{"formula": "BaZr(AsO4)2", "sg": "C2/m", "xc": "HSE06 hybrid DFT", "theoretical min. direct gap [eV]": 5.74, "bandgap calculated with spin–orbit coupling (SOC) [eV]": 5.74}
{"formula": "tetragonal ordered AgGa0.5Al0.5Te2", "sg": "I-4", "case": "temperature: 300", "xc": "Boltzmann equation in the hybrid HSE06", "HSE06-BTE ⟨κl⟩ at 300 K [W/(m·K)]": 2.00, "lattice thermal conductivity along the least conductive direction at 300 K (BTE, HSE06) [W/(m·K)]": 1.95, "max-to-min anisotropy ratio of the phonon thermal conductivity at 300 K from HSE06 BTE calculations": 1.04, "mean frequency-normalised phonon linewidth at 300 K from HSE06 Boltzmann transport [%]": 2.36}